When cubic perovskite RbCaBr3 is calculated with r²SCAN, the CBM effective mass is 0.38 m_0.